DFT results

[RPBE] Hf3S5Se, 2D sheet: ionization energy = 6.25 eV
[GGA-PBE] MnBi2Se2Te2, sheet: ionization energy = 5.18 eV
[GGA-PBE] CrOCl, sheet: ionization energy = 5.58 eV
[PBEsol+D3] Bi2Br2ClI3, 2D sheet (remark: doubtful): ionization energy = 6.44 eV
[HSEsol] InSbSTe2, 2D sheet (remark: doubtful): ionization energy = 5.78 eV
[PBE+SOC] ordered W0.5Mo0.5Te2, 2D sheet: ionization energy = 4.58 eV
[LDA+U] NiClI, 2D sheet (remark: doubtful): ionization energy = 6.21 eV
[DFT-LDA] ScSb3SeTe5, 2D sheet (remark: doubtful): ionization energy = 5.41 eV